DFT results

Q: What does HSE06-D3(BJ)//r²SCAN+rVV10 give for the reaction Ru(acac)3 → Ru(acac)2* + acac* (Ru(acac)3 = tris(acetylacetonato)ruthenium) on hydroxylated m-ZrO2(-111) with 4.5 bridging OH/nm² (1.33 nm² cell) (remark: r2SCAN+rVV10 missed its lab check on barriers; a lower, reacted state exists)?
A: The activation barrier (from the adsorbed state) is 0.97 eV.

Q: What does transition-state theory on rev-vdW-DF2//r²SCAN+rVV10 give for the reaction [C6H5O]* + MoCl5 → Cl* + [C6H5O]MoCl4 at a full inhibitor layer of phenol (bound by phenol → C6H5O* + H*; 1.7 per nm²) on amorphous Si3N4 with 4.3 NH2 and 4.3 NH per nm² (1.16 nm² cell, gas at 10 Pa) (remark: not checked against measurements; from a constrained structure, not a true saddle; its edge-sharing tetrahedra may be unusually reactive; one patch of a glass that a learned potential made; the slab has a lower form; with estimated vibrations)?
A: The log10 of the net rate per site in s⁻¹, ignoring competing reactions (250 °C) is -6.8, the log10 of the net rate per site in s⁻¹, ignoring competing reactions (400 °C) is -5.7 and the log10 of the net rate per site in s⁻¹, ignoring competing reactions (550 °C) is -5.1.

Task: estimate the transition-state theory on optB88-vdW//r²SCAN+rVV10 result for the reaction C2H5S2* → C2H4 + HS* + S* at a full inhibitor layer of 1,2-ethanedithiol (bound by ethanedithiol → C2H5S2* + ½ H2; 3.2 per nm²) on clean (0001) surface of ruthenium (1.57 nm² cell) (remark: r2SCAN+rVV10 missed its lab check on layers' densities and losses; faster ways of decomposing weren't searched; other bonds change too; the product can fall back, so it assumes a further step that takes 1 s; the products may lie far above their lowest places; with estimated vibrations).
Answer: log10 of the net rate per site in s⁻¹, ignoring competing reactions (150 °C) 12.6, log10 of the net rate per site in s⁻¹, ignoring competing reactions (250 °C) 12.7, log10 of the net rate per site in s⁻¹, ignoring competing reactions (350 °C) 12.7 and log10 of the net rate per site in s⁻¹, ignoring competing reactions (450 °C) 11.7

Task: estimate the transition-state theory on rev-vdW-DF2//r²SCAN+rVV10 result for the reaction Si-H* + SiCl4 → Si-Cl* + SiHCl3 on H-covered Si0.5Ge0.5(100)-(2×1) in which both atoms of every dimer carry one H each (1.22 nm² cell, gas at 10 Pa) (remark: this method missed its lab check on sticking probabilities; one random arrangement of the alloy; with estimated vibrations).
Answer: log10 of the net rate per site in s⁻¹, ignoring competing reactions (150 °C) -14.4, log10 of the net rate per site in s⁻¹, ignoring competing reactions (250 °C) -11.6, log10 of the net rate per site in s⁻¹, ignoring competing reactions (350 °C) -9.6 and log10 of the net rate per site in s⁻¹, ignoring competing reactions (450 °C) -8.2

Q: What does HSE06-D3(BJ)//r²SCAN+rVV10 give for the reaction MoOF3* + H2 → MoHOF2* + HF on amorphous Al2O3 with 7.2 OH per nm² plus the O-MoOF3* groups left by O-H* + MoOF4 → O-MoOF3* + HF (1.11 nm² cell) (remark: not checked against measurements; one patch of a glass that a learned potential made; the slab has a lower form)?
A: The reaction energy (from the separated reactants to the adsorbed products) is 0.89 eV, the reaction energy (from the separated reactants to the separated products) is 1.08 eV and the desorption energy of the gaseous product is 0.19 eV.

Task: estimate the transition-state theory on rev-vdW-DF2//r²SCAN+rVV10 result for the reaction O-H* + Ru(acac)2(CO)2 → O-Ru(acac)(CO)2* + Hacac (Ru(acac)2(CO)2 = bis(acetylacetonato)dicarbonylruthenium) at a full inhibitor layer of (dimethylamino)trimethylsilane (bound by SiMe3(NMe2) + H* → SiC3H9* + C2H7N; 2.8 per nm²), less one molecule per cell, on amorphous SiO2 with 4.1 OH per nm² (1.45 nm² cell, gas at 10 Pa) (remark: not checked against measurements; from a constrained structure, not a true saddle; one patch of a glass that a learned potential made; the slab has a lower form; the top may be a constrained point on the way into the layer; with estimated vibrations).
Answer: log10 of the reverse rate constant in s⁻¹ (250 °C) 11.1 and log10 of the reaction probability per collision (250 °C) -13.1

Q: What does rev-vdW-DF2//r²SCAN+rVV10 give for tetrakis(dimethylamido)hafnium adsorbed on a full inhibitor layer of 1-hexyne (bound by BuCCH + OH* → C6H9* + H2O; 5.0 per nm²) on amorphous HfO2 with 6.7×10¹⁴ OH/cm² (1.19 nm² cell) (remark: not checked against measurements; one patch of a glass that a learned potential made)?
A: The molecular adsorption energy (negative if bound) is -0.69 eV.

Q: What does r²SCAN+rVV10 give for the reaction Ru(EtCp)2 → C14H17Ru* + H* (by C-H scission, on the surface's metal atoms; Ru(EtCp)2 = bis(ethylcyclopentadienyl)ruthenium) at a full inhibitor layer of (dimethylamino)trimethylsilane (bound by SiMe3(NMe2) → SiC3H9* + C2H6N*; 1.2 per nm²), less one molecule per cell, on W(110)-(2×1)-O (0.5 ML, threefold hollow sites) (1.70 nm² cell)?
A: The Bader charge of the reacting C atom at the transition state is -0.39 e and the Bader charge of the reacting H atom at the transition state is -0.14 e.